{"compound": "YZnSn", "space_group": "P6_3/mmc", "system": "+1% biaxial strain in the (0001) plane", "method": "LDA", "density of states within about 0.2 eV of the Fermi level [states/eV per atom]": 0.495}
{"compound": "HfO2", "space_group": "Pa-3", "system": "on the lattice of PtO2", "method": "evGW@r2SCAN", "computed band gap [eV]": 6.35, "measured": "unstrained HfO2 (phase not stated): band gap 5.8 eV (approximate)"}
{"compound": "Pt3Rh2CuAl6", "space_group": "Cmmm", "method": "vdW-DF-C09", "formation energy [eV/atom]": -0.84}
{"compound": "Na2TlPS4", "space_group": "I-42m", "method": "SevenNet-l3i5 (machine-learned potential)", "volume [Å³/atom]": 25.8}